crystal, symmetry, method, average atomic basin volume of barium from Bader analysis [Å³], average atomic basin volume of gallium from Bader analysis [Å³], average atomic basin volume of antimony from Bader analysis [Å³], average atomic basin volume of oxygen from Bader analysis [Å³]
BaGaSbO₅, C2/c, DFT-r2SCAN, 22.9, 9.1, 8.9, 14.6